Calculated properties

1. amorphous Ga-Zn oxide (Ga:Zn = 5:1), Ga atom (bonded to 4 O; 3.53 Å from the defect) at an O vacancy holding one H (charge +1; as H on metal; the missing O was bonded to 3 Ga; nearest metals Ga at 1.8 Å, Ga at 2.3 Å, Ga at 3.1 Å, Zn at 3.1 Å and Ga at 3.5 Å): HSE06 on r2SCAN geometries (remark: such values missed their lab check; a learned potential made the glass) quadrupole interaction constant C_Q of the ⁷¹Ga nucleus -23.5 MHz
2. amorphous In-Ga oxide (In:Ga = 1:5), Ga atom (bonded to 4 O; 3.16 Å from the defect) (the lower in coupling of 2 such) at an O vacancy with two H 4.2 and 7.2 Å away (charge +2; as one H on metal and a hydroxyl; the missing O was bonded to 3 Ga; the metals nearest to the vacant site are Ga at 1.9 Å, Ga at 2.2 Å, Ga at 2.3 Å, Ga at 3.0 Å and Ga at 3.0 Å): DFT-r2SCAN (remark: such values missed their lab check; a learned potential made the glass) quadrupole interaction constant C_Q of the ⁷¹Ga nucleus -20.1 MHz, asymmetry parameter η of the electric field gradient tensor 0.84
3. amorphous oxide with a metal composition of In:Ga:Zn = 1:4:1, Ga atom (bonded to 5 O; 3.22 Å from the defect) at interstitial H (charge -1; as a hydroxyl; nearest metals Ga at 2.5 Å, Ga at 2.5 Å, Ga at 2.7 Å, Ga at 2.9 Å and Zn at 2.9 Å): LAK on r2SCAN geometries (remark: such values missed their lab check; a learned potential made the glass; metals trap two of the electrons, and in HSE06 such forms are almost never as stable as charge +1; includes a lasting rearrangement of the glass) quadrupole interaction constant C_Q of the ⁷¹Ga nucleus 10.8 MHz
4. amorphous In-Ga-O with In:Ga = 2:1, Ga atom (bonded to 4 O; 3.24 Å from the defect) at interstitial H (charge +1; as a hydroxyl; nearest metals In at 2.3 Å, In at 2.6 Å, In at 2.7 Å, In at 2.7 Å and Ga at 3.0 Å): DFT-r2SCAN (remark: such values missed their lab check; a learned potential made the glass; the sign means little, as η is near 1) quadrupole interaction constant C_Q of the ⁷¹Ga nucleus 14.9 MHz, asymmetry parameter η of the electric field gradient tensor 0.91
5. amorphous Ga-Zn oxide (Ga:Zn = 1:1), Ga atom (bonded to 6 O; 3.93 Å from the defect) at an O vacancy with one H 2.5 Å away (charge -1; as H on metal; the missing O was bonded to 1 Ga and 2 Zn; the metals nearest to the vacant site are Ga at 1.6 Å, Zn at 1.7 Å, Zn at 2.2 Å, Ga at 2.9 Å and Ga at 3.3 Å): DFT-r2SCAN (remark: such values missed their lab check; a learned potential made the glass; metals trap two of the electrons) quadrupole interaction constant C_Q of the ⁷¹Ga nucleus 14.3 MHz, asymmetry parameter η of the electric field gradient tensor 0.76
6. amorphous Ga₂O₃ (a-Ga₂O₃), Ga atom (bonded to 5 O; 3.27 Å from the defect) at an O vacancy holding two H (charge 0; as two H on metals; the missing O was bonded to 3 Ga; nearest metals Ga at 1.9 Å, Ga at 2.2 Å, Ga at 2.6 Å, Ga at 2.7 Å and Ga at 2.9 Å): DFT-r2SCAN (remark: such values missed their lab check; a learned potential made the glass) quadrupole interaction constant C_Q of the ⁷¹Ga nucleus 11.7 MHz, asymmetry parameter η of the electric field gradient tensor 0.51
7. amorphous In-Ga-O with In:Ga = 1:2, Ga atom (bonded to 5 O at 1.85 to 2.06 Å) (the higher in coupling of 2 such), defect-free, quenched sample 5: HSE06 on r2SCAN geometries (remark: such values missed their lab check; a learned potential made the glass) quadrupole interaction constant C_Q of the ⁷¹Ga nucleus 11.7 MHz
8. amorphous oxide with a metal composition of In:Ga:Zn = 3:2:1, Ga atom (bonded to 5 O at 1.86 to 2.05 Å), defect-free, quenched sample 4: HSE06 on r2SCAN geometries (remark: such values missed their lab check; a learned potential made the glass) quadrupole interaction constant C_Q of the ⁷¹Ga nucleus -21.3 MHz
9. amorphous Ga-Zn-O with Ga:Zn = 2:1, Ga atom (bonded to 5 O at 1.88 to 2.03 Å), defect-free, quenched sample 3: DFT-r2SCAN (remark: such values missed their lab check; a learned potential made the glass; the sign means little, as η is near 1) quadrupole interaction constant C_Q of the ⁷¹Ga nucleus -13.5 MHz, asymmetry parameter η of the electric field gradient tensor 0.92